First-principles data

low-density non-crystalline SiO2, one He atom, at one cell's bottleneck, in a ring of 9 Si and 9 O atoms, centred 2.69 Å from the nearest atom of the undisturbed glass, closest contact He to O 2.71 Å; r2SCAN on r2SCAN+rVV10 geometries (remark: not checked against measurements; the glass is a bond-switching model); gas permeation barrier, taken as the maximum insertion energy along the easiest path through the glass with respect to the free gas: 0.03 eV; E_TS − E_min for diffusion (TS: highest point of the easiest path through the glass, min: lowest-energy site): 0.03 eV
amorphous organosilicate dielectric (SiCOH) averaging 0.67 methyl groups per silicon atom (simulated as Si27C18O45H54), one NO molecule, at one cell's bottleneck, centred 1.58 Å from the nearest atom of the undisturbed glass, closest contact O to H 2.47 Å; rev-vdW-DF2 on r2SCAN+rVV10 geometries (remark: not checked against measurements; the glass is a bond-switching model; the search can miss sites where the gas takes an electron or reacts); gas permeation barrier, taken as the maximum insertion energy along the easiest path through the glass with respect to the free gas: 0.16 eV; E_TS − E_min for diffusion (TS: highest point of the easiest path through the glass, min: lowest-energy site): 0.46 eV